Crystal  Case  Theory  Remark  Result
α-cristobalite SiO2(101) with 4.9 single silanols per nm²  reaction O-WF5* + ZnEt2 → O-WEtF4* + ZnEtF (ligand swap with a co-reactant; following O-H* + WF6 → O-WF5* + HF; the grafted W is bonded to one O of the surface), 1.63 nm² cell  transition-state theory on HSE06-D3(BJ)//r2SCAN+rVV10  not checked against measurements; a higher saddle may lie on the way; the products lie above the transition state  log10 k (s⁻¹) for barrier crossing from the adsorbed state, 100 °C 2.4; log10 k (s⁻¹) for barrier crossing from the adsorbed state, 200 °C 4.4; log10 k (s⁻¹) for barrier crossing from the adsorbed state, 300 °C 5.6; log10 k (s⁻¹) for barrier crossing from the adsorbed state, 400 °C 6.5
F⁻-induced scission of the Ge-H bond of Ge(GeH3)(OH)2-H (a Ge model cluster) in water  3 added explicit waters, c(etchant) = 1 mol/L, associative path instead of the lowest path located  ωB97M-V/C-PCM//B3LYP-D4  this method missed its lab check; ωB97M-V's barriers for Ge and SiGe are far above those from measured etch rates  Gibbs energy of activation at 25 °C taken as the largest increase from the reactants or any preceding minimum 132.9 kJ/mol
peroxide defect formed by hole self-trapping (charge state +2) in low-density a-InGaZnO4 (5.53 g/cm³)  on atoms up to a few Å from a valence-band-edge O atom initially bound to Ga at 1.83 Å and to Zn at 1.90 and 1.91 Å  HISS  a learned potential made the glass; not checked against measurements, and a related check on crystals missed; one site in one model  E_c − ε(0/2+) 2.48 eV; ε(0/2+) − E_v 1.09 eV
rock-salt ZrN  r²SCAN geometry  HSE06 + Boltzmann transport with a constant mean free path  the same calculation in r2SCAN missed its lab check  1/(e·abs(mean R_H)) at 295 K 5.05 ×10²² cm⁻³; μ_H/λ at 295 K (mean free path λ in nm) 1.84 cm² V⁻¹ s⁻¹
uncovered (111) face of iridium  surface Ir atom (bonded to H and 9 Ir, and to Se of the adsorbate; 0.1 Å above the adsorbate-free surface's top heavy atom) beside reacted H2Se (split into Se (on Ir) and 2 × H (on Ir)), adsorbed at a surface density of 0.98 × 10¹⁴ per cm²  PBEsol ΔSCF on r2SCAN+rVV10 geometries  its lab check passed, but had no case like this; other products may be lower  Ir 4f7/2 BE (vs. E_F, one-point calibration to experiment) 60.55 eV; Ir 4f7/2 relative binding energy (substrate line set to zero) -0.25 eV
dissociative ionization of gaseous As(SH)3 to As(SH)2⁺ + SH + 2e⁻ by electron impact  -  CCSD(T)//ωB97X-D3(BJ)  not checked against measurements  thermodynamic energy threshold E_thr at 0 K 9.85 eV
interstitial O in amorphous In-Ga-Zn oxide (In:Ga:Zn = 2:1:1)  mean over sites  HSE06 (relaxed in HSE06)  a learned potential made the glass; not checked against measurements, and a related check on crystals missed  effective U parameter (correlation energy) -0.84 eV
bare Ru(0001)  reaction [C4H9S]* + HfI4 → I* + [C4H9S]HfI3 at a full inhibitor layer of butanethiol (bound by BuSH → C4H9S* + ½ H2; 5.7 per nm²), less one molecule per cell,, 1.57 nm² cell, gas at 10 Pa  transition-state theory on r2SCAN+rVV10  not checked against measurements; a lower path may exist; from a constrained structure, not a true saddle; the separated products may be too high; the top may be a constrained point on the way into the layer; with estimated vibrations  lg(r_net / s⁻¹) per site, competing pathways excluded, T = 150 °C -12.9; lg(r_net / s⁻¹) per site, competing pathways excluded, T = 250 °C -10.7; lg(r_net / s⁻¹) per site, competing pathways excluded, T = 350 °C -9.2
Si  Au–Sb defect pair (AuSi–SbSi), net magnetization 2 μB (q = 0), 1 μB (q = -1)  DD-r2SCAN  the spin is unsure  mass-weighted lattice relaxation ΔQ between the 0 and -1 charge states 2.70 amu^½ Å; ΔR_max between charge states 0 and -1 0.14 Å
Al in place of one Nb atom 0.7 Å below the Si-terminated NbSi2(10-12) surface  -  RPBE on rescaled rev-vdW-DF2 geometries  the same calculation in rev-vdW-DF2 missed its lab check on pure metals  E_sub (Al replacing Nb, solid Al and Nb as references) 1.46 eV; energy change on moving the impurity to this site from an equivalent site 4.1 Å below the surface -1.55 eV
pair of neutral S and Tc atoms in vacuum  lowest-lying state found, unrestricted orbitals  scalar-relativistic r2SCAN  -  excess of α over β electrons at an interatomic distance of 2 Å 5
solid Ru(C5H4Br)(C5H5) (C5H4Br has SMILES Brc1ccc[cH-]1)  molecular crystal, space group P21/m, 2 formula units per primitive cell  rev-vdW-DF2  -  average length of the Ru–C bonds 2.187 Å; shortest non-bonded Br...H distance between molecules 2.94 Å; shortest non-bonded Br...C distance between molecules 3.51 Å; shortest non-bonded C...H distance between molecules 2.88 Å; shortest non-bonded Ru...C distance between molecules 4.18 Å
fluorite-type NiSi2  -  rev-vdW-DF2  not checked against measurements  formation free energy at 200 °C including harmonic vibrational contributions -0.329 eV/atom; formation free energy at 300 °C including harmonic vibrational contributions -0.330 eV/atom; formation free energy at 400 °C including harmonic vibrational contributions -0.331 eV/atom
aqueous cleavage of the Si-Si bond of SiF-Si across the dimer of a nine-atom cage cut from Si(100) and capped with H (a cluster model of silicon) by F⁻  plus 3 explicit H2O, etchant conc. 1 M, proceeding associatively  PBE0-D3(BJ)/SMD//B3LYP-D4  this method missed its lab check  reactant-complex free energy at 25 °C, referenced to the free reactants 34.2 kJ/mol; ΔG(INT1, adduct) at 25 °C relative to separated reactants 25.1 kJ/mol; ΔG(separated reactants → Int2) at 25 °C, with the bond cleaved and a new substituent on the central atom 42.1 kJ/mol; relative Gibbs energy of IM3 at 25 °C (bond broken, new group bound to the center, separated reactants = 0) 39.9 kJ/mol; Gibbs free energy of the fourth transition state (H transfer) relative to the separated reactants at 25 °C 51.6 kJ/mol; Gibbs free energy change from the separated reactants to the product complex at 25 °C -61.0 kJ/mol
α-Al2O3  Zn–H defect pair (Zn_Al–H_i), charge 0, C1 symmetry, local vibrational mode: the 3rd highest of 3, a bend or wag of H across its bond to O  PBEsol at r2SCAN's lattice  -  harm. freq. 1026 cm-1
decomposition of surface-bound MoO2F2 to surface-bound MoOF2 and O on Mo(110) with 10.7 coadsorbed H atoms per nm²  supercell area of 1.12 nm²  rev-vdW-DF2  this method missed its lab check on clean surfaces' barriers; the clean surface was searched harder than the layer; only an estimate, as no saddle converged  transition-state energy relative to that on the clean surface, both referenced to the gas phase 0.68 eV
amorphous Ta50Si20N30 with one Ta atom replaced by Mo  unweighted average over sites  RPBE on r2SCAN geometries  not checked against measurements; a learned potential made the glass; sites were chosen for an easy hop of the host's atom  E_b(solute–V_Ta), neighbouring pair, positive for attraction -0.15 eV
Ga-site-doped GaAs (F-43m) with 8.1×10²⁰ Zn atoms per cm³ (3.7% of that sublattice)  neutral dopants in a periodic supercell, undoped r2SCAN lattice parameters, without SOC  LAK on r2SCAN geometries  the same calculation in HSE06 missed its lab check  optical band gap widening 0.404 eV; hole optical effective mass 0.436 m₀; unscreened free-carrier plasma energy 1.60 eV
Al at the coincidence interface of Mo(110) with Ru(0001)  one solute atom per 1.05 nm², matched at 15:16 surface cells, rotated by 24.7°, Ru strained by 3% and 0.9%  r²SCAN  not checked against measurements; an idealized interface, with no sites tried inside the Ru  impurity segregation energy at the cleaved Ru surface with respect to a substitutional site in the Mo bulk (negative values favour segregation) -0.10 eV
hydroxylated m-HfO2(-111) surface (OH coverage: 2.3 nm⁻² terminal, 2.3 nm⁻² bridging)  band of the Hf-O stretch of OH bonded to Hf (mixed with the torsion of OH bonded to Hf; 3 modes per cell), 1.3 nm² surface cell  rev-vdW-DF2  not checked against measurements  absolute IR intensity A per cell (E-field perpendicular to the surface) 78 km/mol
clean (110) facet of W  HfCl4 adsorbed on a full inhibitor layer of 1,2,4-triazole (bound by triazole → C2H3N3*; 2.7 per nm²), less one molecule per cell,, surface cell area 1.48 nm²  rev-vdW-DF2//r2SCAN+rVV10  not checked against measurements  molecular adsorption energy, E(surface + molecule) − E(surface) − E(molecule) -3.04 eV
bcc Mo(110) / 7.1 Cl atoms per nm² / bcc W(110) junction  layers bottom-up, max. strain 0.3%, close-packed directions parallel  r²SCAN  this method missed its lab check; an idealized interface; a lower structure may exist  lowest work of separation over all cuts 1.43 J m-2
reaction MoH2Cp2* + H* → MoH2(Cp)* + CpH* on Si-terminated hexagonal MoSi2(10-11)  -  rev-vdW-DF2  this method puts whole depositions too far uphill  energy of reaction with all species adsorbed separately -1.86 eV
Cl substituting for Ru at the Σ5 (310)[001] symmetric tilt grain boundary in RuAl with the CsCl structure  site of lowest segregation energy, one solute atom per 0.84 nm²  r²SCAN  -  shortest Cl-Ru distance from the solute 2.33 Å; shortest Cl-Al distance from the solute 2.34 Å; QTAIM charge of the Cl solute -0.81 e; atomic magnetic moment of the Cl solute, Hirshfeld partitioning 0.00 μ_B; Voronoi atomic volume of segregated Cl 15.1 Å³